[r²SCAN] Ti₃ON (Imm2), (105) face: surface energy = 1.82 J/m^2
[r²SCAN] La₈BiSc₇O₂₄ (P-1), (02-3) face: surface energy = 1.03 J/m^2